Crystal & Symmetry & Theory & Result \\
\hline
monoclinic Sr3Ni2Sn3 & C2/m & r2SCAN & hyperbolic bandwidth 0.00 eV; mean interband ε″ (800–2500 nm) 33 \\
hexagonal Na6MnSe4 & P6_3mc & r²SCAN+rVV10 & enthalpy of formation -1.22 eV per atom \\
triclinic C14H12Cl2OS & P1 & HSE06 & computed minimum vertical gap between the valence and conduction bands 4.55 eV; computed band gap including spin-orbit coupling 4.52 eV \\
ScNiZn & P-62m & r2SCAN & nearest-neighbour Ni–Zn distance 2.45 Å; nearest-neighbour Sc–Ni distance 2.70 Å \\
orthorhombic NiGa2Al6 & Immm & r2SCAN & C44 47.3 GPa; C55 18.9 GPa; C66 55.8 GPa \\
tetragonal Cs10O3Br4 & I4/mmm & r²SCAN+rVV10 & enthalpy of formation -1.57 eV per atom \\
orthorhombic Gd2Ir2Cu & Immm & r2SCAN & number of 5d electrons per gadolinium atom in filled states 2.1; centre of gravity of the occupied Gd 5d states with respect to the Fermi energy -2.82 eV; number of 4f electrons per gadolinium atom in filled states 7.1; centre of gravity of the occupied Gd 4f states with respect to the Fermi energy -4.98 eV; number of 5d electrons per iridium atom in filled states 8.1; centre of gravity of the occupied Ir 5d states with respect to the Fermi energy -2.60 eV \\
SrSiS3 & C2/m & r2SCAN & energy above the convex hull 41 meV atom⁻¹; E_coh 4.53 eV per atom; calculated density 2.98 g cm⁻³ \\
tetragonal BaMgS2 & P4/nmm & r²SCAN+rVV10 & energy above the convex hull 54 meV atom⁻¹; E_coh 4.57 eV per atom; calculated density 3.69 g cm⁻³ \\
Cr5Se6 & P-31c & r2SCAN & mean Bader effective charge QB of Cr 1.17 e; mean Bader effective charge QB of Se -0.97 e \\
tetragonal Hf2InSb3 & P-4m2 & r2SCAN & N(EF) with SOC 0.35 per eV per atom \\
tetragonal Cs3Sn2I2Cl5 & I4/mmm & r²SCAN+rVV10 & average Bader volume of Cs 40.4 Å³; average Bader volume of Sn 21.4 Å³; average Bader volume of I 59.5 Å³; average Bader volume of Cl 33.2 Å³ \\
cubic Tl4CdPu3O12 & Im-3m & r²SCAN+U & cell volume per atom 15.8 A^3/atom \\
monoclinic Co7Rh3 & C2/m & r2SCAN & average Bader volume of Co 10.7 Å³; average Bader volume of Rh 15.2 Å³ \\
orthorhombic CaIrIn & Pnma & r2SCAN & real permittivity ε′ at 633 nm -2.9; imaginary part of the relative permittivity at 633 nm 20 \\
rhombohedral Fe6Pd12Au & R-3 & r2SCAN & N(EF) 0.61 per eV per atom \\
orthorhombic Ta6MnFe5 & Immm & r2SCAN & N(EF) with SOC 0.64 per eV per atom; cohesive energy Ec including the spin-orbit interaction 6.01 eV per atom \\
Cu2Au2Sn & P4/mbm & r2SCAN & optical reflectivity R at 450 nm 63 %; optical reflectivity R at 550 nm 70 %; optical reflectivity R at 633 nm 73 %; optical reflectivity R at 650 nm 74 % \\
triclinic CuHBS3O12 & P-1 & r²SCAN+U & average Bader volume of Cu 9.6 Å³; average Bader volume of H 1.3 Å³; average Bader volume of B 1.1 Å³; average Bader volume of S 3.5 Å³; average Bader volume of O 15.3 Å³ \\
tetragonal Ni4CuZn5 & P4/mmm & r2SCAN & resistivity × MFP, worst axis 11.9 ×10⁻¹⁶ Ω m² \\
trigonal Pt2IrTe6 & P-31m & r²SCAN+rVV10 & enthalpy of formation -0.42 eV per atom \\
LaPd5In2 & Immm & r2SCAN & shear modulus 16.5 GPa; Young's modulus 47.1 GPa; Poisson's ratio 0.43; calculated density 9.51 g cm⁻³; inverse volume compressibility 108 GPa; universal elastic anisotropy index 21 \\
Tl2Rh2USe6 & C2/m & r²SCAN+rVV10 & electric field gradient Vzz at Tl -13.5 ×10²¹ V/m²; ηQ(Tl) 0.01; electric field gradient Vzz at Rh 0.46 ×10²¹ V/m²; ηQ(Rh) 0.52 \\
triclinic KHg2SnBr8 & P-1 & r²SCAN+rVV10 & hole effective mass along a direction 17° from [1−1−1] 5.6 mₑ; hole effective mass along a direction 20° from [101] 9.2 mₑ; hole effective mass along a direction 15° from [110] 15 mₑ \\
NbMnCoIr & Pmmm & r2SCAN & wavelength of the dip in reflectivity 680 nm; dip reflectivity R_dip 52 % \\
orthorhombic Sr2Zn3In5 & Ibam & r2SCAN & mean Bader effective charge QB of Sr 1.38 e; mean Bader effective charge QB of Zn -0.34 e; mean Bader effective charge QB of In -0.35 e \\
tetragonal MnRhSn4 & I422 & r2SCAN & enthalpy of formation -0.16 eV per atom \\
LaMg14Al & Amm2 & r2SCAN & hyperbolic bandwidth 0.00 eV; mean interband ε″ (800–2500 nm) 77 \\
trigonal RbAg2SbS4 & P3_221 & r²SCAN+rVV10 & bulk modulus B0 38 GPa \\
tetragonal Cr3CoPd12 & P4/mmm & r2SCAN & cell volume per atom 14.6 A^3/atom \\
monoclinic EuWF6 & C2/m & HSE06 & computed VBM–CBM gap 0.40 eV \\
SrAgZnSn2 & I-4m2 & r2SCAN & electric field gradient Vzz at Sr 1.44 ×10²¹ V/m²; ηQ(Sr) 0.00; Sr quadrupolar coupling constant CQ (absolute value) 10.6 MHz; highest pure quadrupole resonance frequency of strontium 1.77 MHz; electric field gradient Vzz at Ag -4.16 ×10²¹ V/m²; ηQ(Ag) 0.00 \\